crystal & space group & method & result \\
\hline
(NH$_{4}$)$_{2}$Cu(PO$_{3}$F)$_{2}$·2H$_{2}$O & C2/m & r2SCAN+rVV10 & mean electron effective mass 25.00 m_e \\
NbRhS$_{4}$ & Pmn2$_{1}$ & r2SCAN+rVV10 shifted to the HSE06 gap & refractive index at long wavelengths 3.73; electronic permittivity 13.9; refractive index at 589 nm 3.82; birefringence at long wavelengths 1.158; birefringence at 589 nm 1.093; onset of direct absorption at 1 per μm 0.90 eV \\
C$_{13}$H$_{8}$Cu$_{2}$N$_{3}$O$_{4}$ & Cc & r2SCAN+rVV10 & electrons per atom (filled shells, Cu 3d) 9.4; band centre from the valence band top (filled shells, Cu 3d) -1.78 eV; electrons per atom (filled shells, C 2p) 2.4; band centre from the valence band top (filled shells, C 2p) -5.53 eV; electrons per atom (filled shells, O 2p) 4.7; band centre from the valence band top (filled shells, O 2p) -4.19 eV \\
Pr$_{5}$O$_{4}$(TeO$_{3}$)$_{2}$Br$_{3}$ & C2/m & DFT-r2SCAN & volume 19.4 Å³/atom \\
SrRh$_{5}$As$_{2}$ & Immm & DFT-r2SCAN & nearest neighbours (Rh–As) 2.35 Å; nearest neighbours (Sr–As) 3.19 Å \\
LiSr$_{2}$Be(B$_{2}$O$_{5}$)(BO$_{3}$) & P2$_{1}$/c & DFT-r2SCAN & electron density of states mass 0.56 m_e; effective density of conduction states at 300 K 1.1e+19 per cm³; distance to the next conduction band 0.85 eV; hole mass 17 m_e; hole density of states mass 15 m_e; effective density of valence states at 300 K 1.5e+21 per cm³ \\
Ti3Co4Sn & P4/mmm & DFT-r2SCAN & magnetisation 0.42 T; spin polarisation at Fermi level 92 % \\
Na$_{2}$Gd$_{2}$MgSi$_{4}$O$_{12}$F$_{2}$ & P2$_{1}$/c & DFT-r2SCAN & formation energy -3.25 eV/atom \\